First-principles data

Crystal, Symmetry, System, Theory, Remark, Result
"Sn(NMe2)4 adsorbed on Si(111), with one CH3 on each top Si atom", -, "coverage 0.87 per nm², intact", ωB97M-V//r2SCAN+rVV10, not checked against measurements, E_ads (negative for stable adsorption) -0.61 eV
gaseous NbS⁺, -, "triplet, cation of: niobium monosulfide", ωB97X-D3(BJ), -, zero point energy (ZPE) 0.039 eV; harmonic frequency 636 1/cm
interstitial molecular H2 in amorphous indium gallium oxide (In:Ga = 3:1), -, "sites beside voids, averaged", HSE06 (relaxed in HSE06), a learned potential made the glass; not checked against measurements, "lowest single-hop E_a (H2 → metal–H + OH, q = 0) 0.62 eV; minimum energy barrier for one H2 hop to another site at charge 0 0.76 eV"
bare Co(0001), -, "reaction [C6H5N]H* + MoO2Cl2 → [C6H5N]MoO2Cl* + HCl at a full inhibitor layer of aniline (bound by aniline → C6H6N* + ½ H2; 2.0 per nm²), 1.47 nm² cell, gas at 10 Pa", transition-state theory on rev-vdW-DF2//r2SCAN+rVV10, not checked against measurements; the separated products may be too high; with estimated vibrations, "E_a for desorption of the gaseous product (Arrhenius, 400 °C) 0.30 eV; log10 of the desorption rate constant of the gaseous product in s⁻¹ at 400 °C 12.8"
the gas-phase dissociative ionization e⁻ + CdBr2 → CdBr + Br⁺ + 2 e⁻, -, -, ωB97M-V//ωB97X-D3(BJ), not checked against measurements, thermodynamic threshold (T = 0 K) 15.13 eV
SnF4(001) slab, -, "ligand transfer F* + SiHCl(CH3)2 → Cl* + SiHF(CH3)2, which hands Cl to a top Sn atom (originally bonded to 6 F), surface unit cell of 1.65 nm²", transition-state theory on HSE06-D3(BJ)//r2SCAN+rVV10, r2SCAN+rVV10 missed its lab check on barriers; a higher saddle may lie on the way, "base-10 logarithm of the forward rate per unoccupied site in s⁻¹, from the gas at 1 Torr, 150 °C -6.0; base-10 logarithm of the forward rate per unoccupied site in s⁻¹, from the gas at 1 Torr, 250 °C -4.9; base-10 logarithm of the forward rate per unoccupied site in s⁻¹, from the gas at 1 Torr, 350 °C -4.1; log10 of the rate constant (s⁻¹) from the adsorbed state at 150 °C 4.5; log10 of the rate constant (s⁻¹) from the adsorbed state at 250 °C 6.1; log10 of the rate constant (s⁻¹) from the adsorbed state at 350 °C 7.2"
gas-phase reaction Co(EtCp)2 + HF → Co(EtCp)F + EtCpH, -, -, ωB97M(2)//PBE0-D3(BJ), not checked against measurements; far from the other functionals; a ground state's spin is unsure, reaction enthalpy at 298 K 201.2 kJ mol⁻¹
α-quartz SiO2(0001) with 9.7 geminal silanols per nm², -, "etch step (*O)Si(OH)3 + H2O(g) → *OH + Si(OH)4(g) (H2O breaking the last Si-O back bond, with a neighbouring group of the surface as the proton's relay; once the site has reacted with 1 H2O), 1.44 nm² cell", RPBE//r2SCAN+rVV10, not checked against measurements, binding energy of the reactant to the surface (negative if bound) -0.28 eV; ΔE (separated reactants → separated products) -0.14 eV; ΔE (separated reactants → adsorbed products) -0.17 eV; energy required to desorb the volatile reaction product 0.02 eV
clean RuAl(110), -, "etch step SF6(g) → F (on 1 Al) + SF5 (on 2 Ru), where the SF5 is held only through its F, with no bond from its S to the surface (SF6 breaking its S-F bond), surface unit cell of 1.00 nm²", rev-vdW-DF2//r2SCAN+rVV10, not checked against measurements; its electronic state is in doubt; r2SCAN+rVV10's magnetism here may be an artefact, energy barrier from the adsorbed state 0.03 eV; TS energy relative to separated reactants -0.17 eV; backward reaction barrier 2.96 eV; overall barrier (largest rise from any state to a later one) 0.03 eV
surface reaction CH2CH(a) → CH2(a) + CH(a) over Al-terminated TiAl(110) (γ phase), -, -, optB88-vdW//rev-vdW-DF2, the same calculation in rev-vdW-DF2 missed its lab check, "E_TS − E_IS, with the adsorbed reactant as initial state 0.85 eV"
F segregated at the Σ9 (221)[1-10] symmetric tilt grain boundary in fcc Ir, -, Γ = 1/0.89 atoms/nm², r2SCAN, not checked against measurements, "surface segregation energy from a substitutional site in bulk Ir, solute at its most stable site on either fracture surface (negative if bound) -4.90 eV"
the aqueous half-reaction [Ir(OH)6]²⁻ + H⁺ + e⁻ ⇌ [Ir(OH)5(H2O)]²⁻, -, -, ωB97M-V/SMD//B3LYP-D4 with no outer waters, this method missed its lab check; the method's mean absolute error on like measurements is 0.49 V, standard reduction potential vs. SHE 0.23 V
zinc-blende indium(III) phosphide, "F-43m, No. 216", "germanium substitutional on indium (GeIn), 1E20 defects/cc, defect charge +1, free-carrier scattering off", HSE06 (partly with r2SCAN force constants) + T-matrix and Boltzmann transport, the same calculation in r2SCAN missed its lab check on dopants that give free carriers; the defect's scattering is probably a little low, mode-averaged phonon-defect scattering rate at ν = 0.5 THz 0.015 ns⁻¹; mode-averaged phonon-defect scattering rate at ν = 1 THz 0.34 ns⁻¹; mode-averaged phonon-defect scattering rate at ν = 1.5 THz 3.6 ns⁻¹; mode-averaged phonon-defect scattering rate at ν = 2 THz 20 ns⁻¹; mode-averaged phonon-defect scattering rate at ν = 3 THz 70 ns⁻¹
(111)-oriented TiN with O on every N site of the next growth layer and H attached to one of every three such O atoms, -, "surface O atom (bonded to 3 Ti; accepting an H bond from N; 0.1 Å below the adsorbate-free surface's top heavy atom) beside reacted BuNH2 (turned into C4H12N (with H from the slab, with no bond to the surface)), 1.08 nm⁻² coverage", r2SCAN+rVV10, an idealized termination; other products may be lower, distance from O to its nearest bonded Ti neighbour 2.00 Å; longest O-Ti bond distance 2.04 Å; d(H···A) of the H-bond accepted from N 1.52 Å
SiCl3OC(CH3)(CHC(CH3)(O))* → acac* + SiCl3* on the Si-terminated (011) surface of MnP-type RhSi (b < a < c), -, acac: acetylacetonate, harmonic transition-state theory on r2SCAN+rVV10//rev-vdW-DF2, "the same calculation in rev-vdW-DF2 missed its lab check on barriers; a lower, chelated state may have been missed", log10 of the forward rate coefficient in s⁻¹ at 200 °C -4.5; log10 of the forward rate coefficient in s⁻¹ at 300 °C -1.3; log10 of the forward rate coefficient in s⁻¹ at 400 °C 0.9
regular network Al-O bond near the interface of a-SiO2 with an a-Al2O3 overlayer, -, "0.6 Å into the amorphous Al2O3 from interface 1, total charge 0, reaction: Al-O + H2 → Al-H + H-O", HSE06, one path at one site in one model; not checked against measurements, "E_a,fwd 1.91 eV; activation energy for the reverse reaction, E_a,r 0.74 eV; total-energy change from initial to final state 1.16 eV"